## ThHf8Se18 [R-3m]
r²SCAN+rVV10 results
shear modulus: 22 GPa
Young's modulus: 55 GPa

## Cu₂Nb₄Hf [I4mm]
DFT (r2SCAN) results
shear modulus: 31 GPa
Young's modulus: 87 GPa

## AlTaOs₂ [Fm3̄m]
r²SCAN+rVV10 results
shear modulus: 167 GPa
Young's modulus: 421 GPa

## HgMoAsPSe2 [P3m1]
r²SCAN+rVV10 results
shear modulus: 23 GPa
Young's modulus: 57 GPa

## Li2Ti2CoIrSi2 [I-42d]
DFT (r2SCAN) results
shear modulus: 107 GPa
Young's modulus: 266 GPa

## MgAg₂SiS₄ [Pmn2₁]
DFT (r2SCAN) results
shear modulus: 17 GPa
Young's modulus: 47 GPa

## V₂TiO₇ [R3̄]
r²SCAN+U+rVV10 results
shear modulus: 35 GPa
Young's modulus: 73 GPa

## Os₂Th [P6₃/mmc]
DFT (r2SCAN) results
shear modulus: 33 GPa
Young's modulus: 95 GPa

## ScHSe [P6̄m2]
DFT (r2SCAN) results
shear modulus: 76 GPa
Young's modulus: 181 GPa

## TaLiI₆ [R3̄]
r²SCAN+rVV10 results
shear modulus: 12 GPa
Young's modulus: 30 GPa

## diindium pentatelluride(I) [Cc]
r²SCAN+rVV10 results
shear modulus: 10 GPa
Young's modulus: 27 GPa

## ReTi₅Zr₃ [P1]
DFT (r2SCAN) results
shear modulus: 48 GPa
Young's modulus: 126 GPa